Computed values

When a free-standing rutile (P42/mnm) GeO₂(110) slab with 8 cation layers (bare surfaces) is calculated with r2SCAN+rVV10 (remark: not checked against measurements), the effective coordination number in cation layer 1 from the surface, averaged over both faces is 5.3, the effective coordination number in cation layer 2 from the surface, averaged over both faces is 6.0, the effective coordination number in cation layer 3 from the surface, averaged over both faces is 6.0 and the effective coordination number in cation layer 4 from the surface, averaged over both faces is 6.0.